Q: What does DFT (r2SCAN) give for tetragonal Gd2Li2In (P4/mbm, #127)?
A: The C13 is 29.07 GPa, the C33 is 56.55 GPa, the C44 is 28.43 GPa, the maximum atom-resolved spin moment is 7.587 μ_B and the νH is 0.355.

Q: What does DFT (r2SCAN) give for tetragonal Mn2Ru4SiGe (P4/mmm, #123) (in the Mn2Co4SiGe lattice)?
A: The C13 is 383.8 GPa, the C33 is 694.1 GPa, the C44 is 263.4 GPa, the maximum atom-resolved spin moment is 3.092 μ_B, the νH is 0.309 and the vL (polycrystal) is 8.225 km/s.

Task: estimate the AM05 result for AgInSe2 (P42/m).
Answer: C13 2.46 GPa, C33 37.68 GPa, C44 1.55 GPa and νH 0.265

Task: estimate the DFT (r2SCAN) result for rhombohedral CaCu2Al (R-3m, #166) (in the BaCu2Al lattice).
Answer: C13 -6.36 GPa, C33 37.94 GPa, C44 3.48 GPa and νH 0.246